PW91 predicts that a rhodium substitutional on iridium (Rh_{Ir}) in IrO₂ (iridium oxide) in P4₂/mnm, No. 136 (1 out of 8) (remark: doubtful: it includes the strain energy of another functional's geometry) has an energy of substitution of -0.19 eV. PBE predicts that the (010) face of YAlGe in Cmcm, No. 63 (15.5 Å thin film) has an E_vac − EF of 2.48 eV. revTPSS gives a nitrogen substitutional on oxygen (N_{O}) (site 3 of 4) in Mg₆ZnO₇ in R3̄m, No. 166 (N doping level: 14.3%) (remark: doubtful) a net spin magnetization integrated over the cell of 0.235 μB and a highest spin magnetic moment among all atomic sites of 0.168 μB. HSE06 predicts that neutral hydrogen in an interstitial position (Hᵢ) in Si₃Ge₂Sn in P3m1, No. 156 (biaxial ε∥ = +1%, (0001) plane in the ordered lattice's basis, cell size 24 atoms) (remark: doubtful) has a net spin magnetization integrated over the cell of 0.499 μB and a highest spin magnetic moment among all atomic sites of 0.045 μB. PBE gives B1 silicon carbide (remark: doubtful) a density of states within about 0.4 eV of the Fermi energy of 0.122 states/eV per atom. Stillinger-Weber (force field) predicts that Zn₅SSe₂Te₂ in R3m, No. 160 has a lowest zone-center optical phonon frequency (negative if imaginary) of 42.32 cm⁻¹. PBE gives neutral hydrogen in an interstitial position (Hᵢ) in delafossite copper scandium oxide in R3̄m, No. 166 (cell size N_atoms = 28) a net spin magnetization integrated over the cell of 1 μB and a highest spin magnetic moment among all atomic sites of 0.186 μB. PBE predicts that the neutral silicon vacancy (V_{Si}) in ordered Ge₀.₇₅Si₀.₂₅O₂ in P2/m, No. 10 (cell size N_atoms = 48) (remark: doubtful: the moment doesn't fit the electron count, so bands are partly filled on this k-mesh) has a calculated width of the largest electronic gap close to EF of 1.706 eV and a calculated energy gap between occupied and unoccupied states of 0.000 eV. SevenNet-0 (machine-learned potential) predicts that Al₅CuNi₄ in C2/m, No. 12 has an isotropic aggregate VS of 2.863 km/s and a ΘD (elastic) of 405.0 K. Stillinger-Weber (force field) gives zinc-blende cadmium sulphide in F4̄3m, No. 216 a K0 of 61 GPa. Measurements on CdS (P63mc) find a bulk modulus of 59 GPa. HSEsol gives the (112̄0) face of InAlO₃ in R3m, No. 160 (8.2 Å thin film) an electron affinity (EA) of 4.64 eV. BLYP predicts that CuO (cupric oxide) in P4₂/mmc, No. 131 has a density of states within about 0.2 eV of the Fermi energy of 0.550 states/eV per atom and a mean Fermi speed of 2.988 10⁵ m/s.